Simulation summary

compound & system & theory & remark & result \\
\hline
amorphous MoO$_3$, OH coverage 4.1 nm⁻² (native MoOx model) & reaction Ru(tmm)(CO)3 → Ru(tmm)(CO)2* + CO (Ru(tmm)(CO)3 = tricarbonyl(trimethylenemethane)ruthenium) at a full inhibitor layer of (dimethylamino)trimethylsilane (bound by SiMe3(NMe2) + H* → SiC3H9* + C2H7N; 2.7 per nm²), less one molecule per cell,, 1.46 nm² surface unit cell, gas-phase pressure of 10 Pa & transition-state theory on r2SCAN+rVV10 & not checked against measurements; a structure isn't fully relaxed; from a constrained structure, not a true saddle; one patch of a glass that a learned potential made; with estimated vibrations & base-10 logarithm of the Arrhenius A factor for reaction from the adsorbed precursor state in s⁻¹ at 250 °C 14.0 \\
bare (110) face of tungsten & reaction [C4H9S]* + Mo(C6H6)2 → [C4H9S]Mo(C6H6)* + C6H6 at a full inhibitor layer of butanethiol (bound by BuSH → C4H9S* + ½ H2; 6.1 per nm²), less one molecule per cell,, 1.48 nm² surface unit cell, gas-phase pressure of 10 Pa & transition-state theory on r2SCAN+rVV10 & not checked against measurements; from a constrained structure, not a true saddle; the reference layer relaxed to a lower form; the top is only an upper limit; the top may be a constrained point on the way into the layer; with estimated vibrations & base-10 logarithm of the Arrhenius A factor for reaction from the adsorbed precursor state in s⁻¹ at 250 °C 11.9; lg(k/s⁻¹) for the reaction starting from the adsorbed state, 250 °C -22.5 \\
bare Cu(111) & reaction [C6H6N]* + Si2Cl6 → Cl* + [C6H6N]Si(SiCl3)Cl2 at a full inhibitor layer of aniline (bound by aniline → C6H6N* + ½ H2; 5.4 per nm²), less one molecule per cell,, 1.48 nm² cell, gas at 10 Pa & transition-state theory on r2SCAN+rVV10 & not checked against measurements; a higher saddle may lie on the way; a lower path may exist; from a constrained structure, not a true saddle; the top may be a constrained point on the way into the layer; with estimated vibrations & base-10 logarithm of the Arrhenius A factor for reaction from the adsorbed precursor state in s⁻¹ at 400 °C 13.0; lg(k/s⁻¹) for the reaction starting from the adsorbed state, 400 °C -7.2 \\
amorphous SiO2 with 4.1 OH per nm² & reaction O-H* + HfCl4 → O-HfCl3* + HCl at a full inhibitor layer of benzoic acid (bound by PhCOOH + OH* → C7H5O2* + H2O; 3.4 per nm²), 1.45 nm² cell, gas at 10 Pa & transition-state theory on r2SCAN+rVV10 & not checked against measurements; one patch of a glass that a learned potential made; the slab has a lower form; with estimated vibrations & base-10 logarithm of the Arrhenius A factor for reaction from the adsorbed precursor state in s⁻¹ at 250 °C 13.1; lg(k/s⁻¹) for the reaction starting from the adsorbed state, 250 °C -5.4 \\
bare Rh(111) & reaction [C6H6N]* + Ru(tmm)(CO)3 → [C6H6N]Ru(tmm)(CO)2* + CO (Ru(tmm)(CO)3 = tricarbonyl(trimethylenemethane)ruthenium) at a full inhibitor layer of aniline (bound by aniline → C6H6N* + ½ H2; 3.0 per nm²), 0.99 nm² cell, gas at 10 Pa & transition-state theory on r2SCAN+rVV10 & not checked against measurements; an unconfirmed saddle; r2SCAN+rVV10's magnetism here may be an artefact; with estimated vibrations & base-10 logarithm of the Arrhenius A factor for reaction from the adsorbed precursor state in s⁻¹ at 250 °C 11.3; lg(k/s⁻¹) for the reaction starting from the adsorbed state, 250 °C -7.6 \\
bare (110) face of molybdenum & reaction Mo(cht)(CO)3 → Mo(cht)(CO)2* + CO* (Mo(cht)(CO)3 = tricarbonyl(cycloheptatriene)molybdenum) at a full inhibitor layer of pyridine (bound by pyridine → C5H4N* + ½ H2; 4.6 per nm²), less one molecule per cell,, 1.54 nm² surface unit cell, gas-phase pressure of 10 Pa & transition-state theory on r2SCAN+rVV10 & not checked against measurements; from a constrained structure, not a true saddle; the inhibitors move aside, over an unknown barrier; the top may be a constrained point on the way into the layer; with estimated vibrations & base-10 logarithm of the Arrhenius A factor for reaction from the adsorbed precursor state in s⁻¹ at 250 °C 10.1 \\
(NH$_2$ + H)/Si(100)-(2×1) (1 NH$_2$ and 1 H per dimer, all NH$_2$ on the same side of the row) & reaction N-H* + Ru(dmbd)(CO)3 → N-Ru(CO)3(dmbd·H)* (Ru(dmbd)(CO)3 = tricarbonyl(2,3-dimethylbutadiene)ruthenium), 1.18 nm² surface unit cell, gas-phase pressure of 10 Pa & transition-state theory on r2SCAN+rVV10 & this method missed its lab check on sticking probabilities; a lower path may exist; with estimated vibrations & base-10 logarithm of the Arrhenius A factor for reaction from the adsorbed precursor state in s⁻¹ at 250 °C 12.4; lg(k/s⁻¹) for the reaction starting from the adsorbed state, 250 °C -3.2 \\
bare TiC(100) surface & reaction Ru(tmm)(CO)3 → Ru(tmm)(CO)2* + CO* (Ru(tmm)(CO)3 = tricarbonyl(trimethylenemethane)ruthenium) at a full inhibitor layer of butanethiol (bound by BuSH → C4H9S* + H*; 2.5 per nm²), less one molecule per cell,, 1.21 nm² surface unit cell, gas-phase pressure of 10 Pa & transition-state theory on r2SCAN+rVV10 & not checked against measurements; with estimated vibrations & base-10 logarithm of the Arrhenius A factor for reaction from the adsorbed precursor state in s⁻¹ at 250 °C 13.1; lg(k/s⁻¹) for the reaction starting from the adsorbed state, 250 °C 2.8 \\
amorphous Ta2O5 with 4.7 OH per nm² & reaction MoCl5 → MoCl4* + Cl* at a full inhibitor layer of (dimethylamino)trimethylsilane (bound by SiMe3(NMe2) + H* → SiC3H9* + C2H7N; 3.9 per nm²), 1.27 nm² cell, gas at 10 Pa & transition-state theory on r2SCAN+rVV10 & not checked against measurements; from a constrained structure, not a true saddle; includes a rearrangement of the surface; one patch of a glass that a learned potential made; the slab has a lower form; with estimated vibrations & base-10 logarithm of the Arrhenius A factor for reaction from the adsorbed precursor state in s⁻¹ at 400 °C 12.4 \\
a-HfO$_2$ (F coverage: 6.7 nm⁻²) & reaction [C6H7N]* + HfCl4 → [C6H7N]·HfCl4 at a full inhibitor layer of aniline (bound by aniline → aniline*; 3.3 per nm²), 1.19 nm² surface unit cell, gas-phase pressure of 10 Pa & transition-state theory on r2SCAN+rVV10 & not checked against measurements; an unconfirmed saddle; one patch of a glass that a learned potential made; the slab has a lower form; with estimated vibrations & base-10 logarithm of the Arrhenius A factor for reaction from the adsorbed precursor state in s⁻¹ at 250 °C 11.6 \\
bare TiN(100) surface & reaction [C8H17O3P]H* + Ru(EtCp)2 → [C8H17O3P]Ru(EtCp)* + EtCpH (Ru(EtCp)2 = bis(ethylcyclopentadienyl)ruthenium) at a full inhibitor layer of octylphosphonic acid (bound by OctPO3H2 → PC8H18O3* + ½ H2; 5.0 per nm²), 1.78 nm² surface unit cell, gas-phase pressure of 10 Pa & transition-state theory on r2SCAN+rVV10 & not checked against measurements; from a constrained structure, not a true saddle; its electronic state is in doubt; with estimated vibrations & base-10 logarithm of the Arrhenius A factor for reaction from the adsorbed precursor state in s⁻¹ at 250 °C 13.5; lg(k/s⁻¹) for the reaction starting from the adsorbed state, 250 °C -64.8 \\
bare (0001) face of ruthenium & reaction Ru(EtCp)2 → C14H17Ru* + H* (by C-H scission; Ru(EtCp)2 = bis(ethylcyclopentadienyl)ruthenium) at a full inhibitor layer of 1-octanethiol (bound by OctSH → C8H17S* + ½ H2; 5.7 per nm²), 1.57 nm² surface unit cell, gas-phase pressure of 10 Pa & transition-state theory on r2SCAN+rVV10 & not checked against measurements; from a constrained structure, not a true saddle; the inhibitors move aside, over an unknown barrier; with estimated vibrations & base-10 logarithm of the Arrhenius A factor for reaction from the adsorbed precursor state in s⁻¹ at 250 °C 12.8; lg(k/s⁻¹) for the reaction starting from the adsorbed state, 250 °C -66.2 \\
OH-terminated wz-CoO(0001), 5.7 bridge-bonded OH per nm², a model for cobalt's native oxide & reaction O-H* + Hf(NMe2)4 → O-Hf(NMe2)3* + HNMe2 (Hf(NMe2)4 = tetrakis(dimethylamido)hafnium) at a full inhibitor layer of ethanol (bound by EtOH + OH* → C2H5O* + H2O; 5.7 per nm²), less one molecule per cell,, 1.40 nm² surface unit cell, gas-phase pressure of 10 Pa & transition-state theory on r2SCAN+rVV10 & not checked against measurements; with estimated vibrations & base-10 logarithm of the Arrhenius A factor for reaction from the adsorbed precursor state in s⁻¹ at 250 °C 9.9; lg(k/s⁻¹) for the reaction starting from the adsorbed state, 250 °C -4.4 \\
bare Co(0001) & reaction HfCpCl3 → HfCl3* + C5H5* (HfCpCl3 = trichloro(cyclopentadienyl)hafnium), 0.84 nm² cell, gas at 10 Pa & transition-state theory on r2SCAN+rVV10 & this method missed its lab check on sticking probabilities; from a constrained structure, not a true saddle; with estimated vibrations & base-10 logarithm of the Arrhenius A factor for reaction from the adsorbed precursor state in s⁻¹ at 250 °C 12.4; lg(k/s⁻¹) for the reaction starting from the adsorbed state, 250 °C 2.6 \\
a-Si$_3$N$_4$ slab terminated by NH$_2$ (4.3 nm⁻²) and NH (4.3 nm⁻²) & reaction N-H* + Ir(MeCp)(chd) → N-Ir(MeCp)(chd·H)* (Ir(MeCp)(chd) = (1,3-cyclohexadiene)(methylcyclopentadienyl)iridium), 1.16 nm² surface unit cell, gas-phase pressure of 10 Pa & transition-state theory on r2SCAN+rVV10 & this method missed its lab check on sticking probabilities; its edge-sharing tetrahedra may be unusually reactive; one patch of a glass that a learned potential made; the saddle may be that of another motion; the slab has a lower form; with estimated vibrations & base-10 logarithm of the Arrhenius A factor for reaction from the adsorbed precursor state in s⁻¹ at 250 °C 12.0; lg(k/s⁻¹) for the reaction starting from the adsorbed state, 250 °C -7.8 \\
Ge(100)-(2×1) with H-Ge-Ge-H surface dimers (one H per dimer atom) & reaction Ge-H* + MoO2Cl2 → Ge-(MoO2Cl2·H)*, 1.28 nm² surface unit cell, gas-phase pressure of 10 Pa & transition-state theory on r2SCAN+rVV10 & this method missed its lab check on sticking probabilities; with estimated vibrations & base-10 logarithm of the Arrhenius A factor for reaction from the adsorbed precursor state in s⁻¹ at 250 °C 12.2; lg(k/s⁻¹) for the reaction starting from the adsorbed state, 250 °C 4.6 \\
disordered RuO$_2$/Ru(0001) with 3.8 OH nm⁻², a stand-in for ruthenium's native oxide & reaction O-H* + HfCp(OMe)3 → O-Hf(OMe)3* + CpH (HfCp(OMe)3 = (cyclopentadienyl)trimethoxohafnium), 1.57 nm² surface unit cell, gas-phase pressure of 10 Pa & transition-state theory on r2SCAN+rVV10 & this method missed its lab check on sticking probabilities; includes a change of the surface's moments; includes a rearrangement of the surface; one patch of a glass that a learned potential made; with estimated vibrations & base-10 logarithm of the Arrhenius A factor for reaction from the adsorbed precursor state in s⁻¹ at 250 °C 12.5; lg(k/s⁻¹) for the reaction starting from the adsorbed state, 250 °C -1.6 \\
monoclinic ZrO$_2$($\bar{1}$11), hydroxylated (4.5 bridging OH per nm²) & reaction O-H* + HfCl4 → O-HfCl3* + HCl at a full inhibitor layer of (dimethylamino)trimethylsilane (bound by SiMe3(NMe2) + H* → SiC3H9* + C2H7N; 3.0 per nm²), 1.33 nm² surface unit cell, gas-phase pressure of 10 Pa & transition-state theory on r2SCAN+rVV10 & not checked against measurements; from a constrained structure, not a true saddle; the top may be a constrained point on the way into the layer; with estimated vibrations & base-10 logarithm of the Arrhenius A factor for reaction from the adsorbed precursor state in s⁻¹ at 250 °C 10.2; lg(k/s⁻¹) for the reaction starting from the adsorbed state, 250 °C -3.7 \\
(3 OH + 1 H$_2$O) per 4 top Ga atoms on GaN(0001) & reaction O-H* + MoO2Cl2 → O-MoOCl2(OH)*, 1.05 nm² surface unit cell, gas-phase pressure of 10 Pa & transition-state theory on r2SCAN+rVV10 & this method missed its lab check on sticking probabilities; includes a rearrangement of the surface; other bonds change too; the polar slab has an unscreened field; the slab has a lower form; with estimated vibrations & base-10 logarithm of the Arrhenius A factor for reaction from the adsorbed precursor state in s⁻¹ at 250 °C 12.6; lg(k/s⁻¹) for the reaction starting from the adsorbed state, 250 °C 4.7 \\
clean (001) surface of C54-type TiSi$_2$ & reaction HfCp(OMe)3 → Hf(OMe)3* + C5H5* (HfCp(OMe)3 = (cyclopentadienyl)trimethoxohafnium), 1.57 nm² surface unit cell, gas-phase pressure of 10 Pa & transition-state theory on r2SCAN+rVV10 & this method missed its lab check on sticking probabilities; a higher saddle may lie on the way; the saddle may be that of another motion; the slab has a lower form; with estimated vibrations & base-10 logarithm of the Arrhenius A factor for reaction from the adsorbed precursor state in s⁻¹ at 250 °C 14.8; lg(k/s⁻¹) for the reaction starting from the adsorbed state, 250 °C 8.2 \\
amorphous Al$_2$O$_3$ with 7.2×10¹⁴ OH/cm² & reaction [C7H5O2]* + MoCl5 → Cl* + [C7H5O2]MoCl4* at a full inhibitor layer of benzoic acid (bound by PhCOOH + OH* → C7H5O2* + H2O; 4.5 per nm²), less one molecule per cell,, 1.11 nm² surface unit cell, gas-phase pressure of 10 Pa & transition-state theory on r2SCAN+rVV10 & not checked against measurements; from a constrained structure, not a true saddle; one patch of a glass that a learned potential made; the slab has a lower form; with estimated vibrations & base-10 logarithm of the Arrhenius A factor for reaction from the adsorbed precursor state in s⁻¹ at 400 °C 11.3; lg(k/s⁻¹) for the reaction starting from the adsorbed state, 400 °C -4.1 \\
wurtzite-phase ZnO(0001) hydroxylated to a coverage of 5.6 bridge-bonded OH per nm² & reaction O-[C3H9Si]* + MoO2Cl2 → O-MoOCl2(O[C3H9Si])* at a full inhibitor layer of (dimethylamino)trimethylsilane (bound by SiMe3(NMe2) + H* → SiC3H9* + C2H7N; 2.8 per nm²), less one molecule per cell,, 1.44 nm² surface unit cell, gas-phase pressure of 10 Pa & transition-state theory on r2SCAN+rVV10 & not checked against measurements; an unconfirmed saddle; other bonds change too; the polar slab has an unscreened field; with estimated vibrations & base-10 logarithm of the Arrhenius A factor for reaction from the adsorbed precursor state in s⁻¹ at 400 °C 13.2; lg(k/s⁻¹) for the reaction starting from the adsorbed state, 400 °C -4.1 \\
bare cubic TaN(100), distorted & reaction [C5H4N]* + MoO2Cl2 → Cl* + [C5H4N]MoO2Cl* at a full inhibitor layer of pyridine (bound by pyridine → C5H4N* + ½ H2; 5.2 per nm²), 1.54 nm² cell, gas at 10 Pa & transition-state theory on r2SCAN+rVV10 & not checked against measurements; a higher saddle may lie on the way; from a constrained structure, not a true saddle; the adsorbed precursor is ionized, so this holds only at about one per cell; the ideal slab's distortion is peculiar to this cell; the reference layer relaxed to a lower form; the top is only an upper limit; the top may be a constrained point on the way into the layer; with estimated vibrations & base-10 logarithm of the Arrhenius A factor for reaction from the adsorbed precursor state in s⁻¹ at 400 °C 9.9; lg(k/s⁻¹) for the reaction starting from the adsorbed state, 400 °C -14.6 \\